Simulation summary

Q: What does r²SCAN give for IrRhRuTa (space group Pmmm, no. 47)?
A: The states at the Fermi level per eV per atom of its element (Ta 5d) is 0.27, the states at the Fermi level per eV per atom of its element (Ru 4d) is 1.12, the states at the Fermi level per eV per atom of its element (Rh 4d) is 0.53 and the states at the Fermi level per eV per atom of its element (Ir 5d) is 0.54.

Q: What does r²SCAN give for Cu3PdLa2Ge4 (space group P-4m2, no. 115)?
A: The states at the Fermi level per eV per atom of its element (La 5d) is 0.50, the states at the Fermi level per eV per atom of its element (La 4f) is 0.080, the states at the Fermi level per eV per atom of its element (Pd 4d) is 0.31, the states at the Fermi level per eV per atom of its element (Cu 3d) is 0.12, the states at the Fermi level per eV per atom of its element (Ge 4s) is 0.041 and the states at the Fermi level per eV per atom of its element (Ge 4p) is 0.36.